## R8 Ge
DFT-PBE results
cell parameter a: 10.01 Å
lattice parameter c: 5.977 Å